When aluminum monoxycarbide (R3m) (keeping the Ga₂CO lattice) is calculated with PBE, the lowest optical phonon at the zone centre (negative if imaginary) is 180.2 cm⁻¹. When rhenium trioxide (P6₃22) is calculated with r2SCAN, the lowest optical phonon at the zone centre (negative if imaginary) is 202.6 cm⁻¹. When ordered HgS₀.₅Se₀.₅ (Cm) is calculated with Stillinger-Weber (force field), the lowest optical phonon at the zone centre (negative if imaginary) is 47.09 cm⁻¹. We ran SevenNet-l3i5 (machine-learned potential) on TiPbSr₂O₆ (I4/m) and found that its lowest optical phonon at the zone centre (negative if imaginary) is -79.37 cm⁻¹. When ordered In₀.₅Ga₀.₅Sb (P3m1) (+3% strain along [1-100], no Poisson relaxation) is calculated with PBE, the lowest optical phonon at the zone centre (negative if imaginary) is 31.86 cm⁻¹. When Ag₇InO₄ (P2/m) is calculated with MACE-MPA-0 (machine-learned potential), the lowest optical phonon at the zone centre (negative if imaginary) is 17.64 cm⁻¹. When strontium lanthanum gallate (I4mm) (keeping the SrLaAlO₄ lattice) is calculated with PBEsol, the lowest optical phonon at the zone centre (negative if imaginary) is 115.2 cm⁻¹. When MgSiCSe (R3m) is calculated with MACE-MPA-0 (machine-learned potential), the lowest optical phonon at the zone centre (negative if imaginary) is 97.45 cm⁻¹. We ran PET-OMAD-S (machine-learned potential) on SnGaSrH (P3m1) (keeping the SrGaGeH lattice) and found that its lowest optical phonon at the zone centre (negative if imaginary) is 135.3 cm⁻¹. When Sn₃HfS₈ (R-3m) is calculated with r2SCAN, the lowest optical phonon at the zone centre (negative if imaginary) is 40.43 cm⁻¹. When TiVSi (F-43m) is calculated with SevenNet-l3i5 (machine-learned potential), the lowest optical phonon at the zone centre (negative if imaginary) is 166.3 cm⁻¹. We ran PBE on ordered Sc₀.₅In₀.₅N (P3m1) and found that its lowest optical phonon at the zone centre (negative if imaginary) is 119.2 cm⁻¹ and its mean electronic relative permittivity is 6.950.